DFT results

Calculations on Mg₂Zr₂C in No. 166 with r²SCAN yield a Zr 4d partial density of states at the Fermi level per eV per Zr atom of 0.55 and a C 2p partial density of states at the Fermi level per eV per C atom of 0.10. With r²SCAN, we obtain for Sc3Ru3GaGe2 in P-62m a Sc 3d partial density of states at the Fermi level per eV per Sc atom of 0.38, a Ru 4d partial density of states at the Fermi level per eV per Ru atom of 0.46, a Ga 4s partial density of states at the Fermi level per eV per Ga atom of 0.017, a Ga 4p partial density of states at the Fermi level per eV per Ga atom of 0.19, a Ge 4s partial density of states at the Fermi level per eV per Ge atom of 0.006 and a Ge 4p partial density of states at the Fermi level per eV per Ge atom of 0.34. Calculations on SrAu₂In₃ in No. 12 with r²SCAN yield a Sr 4d partial density of states at the Fermi level per eV per Sr atom of 0.41, an Au 5d partial density of states at the Fermi level per eV per Au atom of 0.073, an In 5s partial density of states at the Fermi level per eV per In atom of 0.058 and an In 5p partial density of states at the Fermi level per eV per In atom of 0.43. Calculations on In7Al in Fm-3m with r²SCAN yield an In 5s partial density of states at the Fermi level per eV per In atom of 0.15, an In 5p partial density of states at the Fermi level per eV per In atom of 0.32 and an Al 3p partial density of states at the Fermi level per eV per Al atom of 0.36.